First-principles data

Compound, Space group, Case, Method, Result
cubic Ti2C, -, "substitutional phosphorus impurity at the carbon site (P_{C}), P doping level: 12.5%", HSEsol, density of states within about 0.4 eV of the Fermi level 0.350 states/eV per atom
tetragonal Nb4Mo, "I4/m, no. 87", -, HSE12, theoretical band gap 0.00 eV